First-principles data

CaHfO6Sc2 (space group No. 148) by HSE06 hybrid DFT → atomic volume 14 Å3/atom